First-principles data

Within rev-vdW-DF2, the sublimation Ti2(iPr-amd)2Cl6(s) → Ti2(iPr-amd)2Cl6(g) (crystal of discrete molecules packed in P21/c, 2 f.u. in the primitive cell) (remark: this method missed its lab check on differences between like compounds; probably too high, as the crystal has no thermal expansion or disorder) is found to have a solid-to-vapor entropy change at 1 bar and 298 K of 250 J/(mol K).